Simulation summary

When Ga substituting for Ge in ThGeSe [I4/mmm] (1 in 10) is calculated with r²SCAN (remark: doubtful), the energy of substitution is 0.52 eV.
When In substituting for Si in Li4Rh2HgSi [R3m] (1 in 4) is calculated with DFT-LDA (remark: doubtful), the energy of substitution is 0.81 eV.
We ran PBE+D3 on I substituting for Se in BiSb3SeTe5 [Cm] (1 in 4) (remark: doubtful: it includes the strain energy of another functional's geometry) and found that its energy of substitution is 0.46 eV.
When a Ta atom occupying a Zr lattice site (Ta_{Zr}) in B1 zirconium(IV) carbide (1 in 16) is calculated with GGA-PBE, the energy of substitution is 0.23 eV.
When a Cd atom occupying a Ga lattice site (Cd_{Ga}) in ordered Ga₀.₅Al₀.₅P [P-4m2, no. 115] (1 in 8) is calculated with GGA-PBE (remark: doubtful), the energy of substitution is 1.55 eV.
When Si substituting for Al in Al2SbAs [P-4m2] (1 in 16) is calculated with GGA-PBEsol, the energy of substitution is 1.48 eV.
When a P atom occupying a C lattice site (P_{C}) in TaNbCN [P3m1, no. 156] (1 in 9) is calculated with GGA-PBEsol, the energy of substitution is 2.18 eV.
We ran SevenNet-l3i5 (machine-learned potential) on a C atom occupying a N lattice site (C_{N}) in zirconium(III) nitride [P6₃/mmc, no. 194] (1 in 18) and found that its energy of substitution is 1.75 eV.
When a Pt atom occupying an Ir lattice site (Pt_{Ir}) in Ru₅Ir [R32, no. 155] (1 in 4) is calculated with PET-OMat-S (machine-learned potential), the energy of substitution is 0.32 eV.
We ran GGA-PBE on a Zn atom occupying an Au lattice site (Zn_{Au}) in FePd₆Au [P4/mmm, no. 123] (1 in 4) and found that its energy of substitution is -0.98 eV.
We ran r²SCAN on a Zn atom occupying an Al lattice site (Zn_{Al}) (next to 6 Al and 8 Ru) in Ru₂Cu₃Al₅ [P4/mmm, no. 123] (1 in 20) (remark: doubtful) and found that its energy of substitution is 1.58 eV.
When Sn substituting for Ga (site 2 of 3) in Ga3Al5As8 [P3m1] (1 in 9) is calculated with GGA-PBEsol (remark: doubtful: it includes the strain energy of another functional's geometry), the energy of substitution is 1.33 eV.